Calculated properties

formula & space group & theory & B$_{0}$ [GPa] \\
\hline
Sc3GeN3 & P4/mmm & r²SCAN & 139 \\
cubic AlPbBaSbO$_{6}$ & F$\bar{4}$3m & r²SCAN & 166 \\
KLa2Te3 & P63/mmc & r2SCAN+rVV10 & 36 \\
monoclinic Mg$_{3}$LuCaLiN$_{4}$ & Pm & r²SCAN & 121 \\